PBEsol gives ScPb2TaO6 (P4/mmm) (remark: doubtful) a directionally averaged hole effective mass (harmonic mean) of 0.476 m_0.
PBEsol gives Zn2HfSnO6 (P2_1/c, no. 14) (+1.5% biaxial strain in the (010) plane) a directionally averaged hole effective mass (harmonic mean) of 1.363 m_0, a strain-induced change in total energy of 4.652 meV/atom and a mean in-plane stress (negative in compression) of 4.628 GPa.
GFN1-xTB (tight binding) predicts that GeSi5N8 (I-4, no. 82) (remark: doubtful) has a directionally averaged hole effective mass (harmonic mean) of 2.354 m_0.
WC predicts that ZnSe (+1.2% biaxial strain in the (001) plane) has a directionally averaged hole effective mass (harmonic mean) of 0.232 m_0, a strain-induced change in total energy of 1.327 meV/atom and a mean in-plane stress (negative in compression) of 0.759 GPa. In the lab, unstrained ZnSe (zincblende, F-43m) shows a hole mass of 0.6 m_e.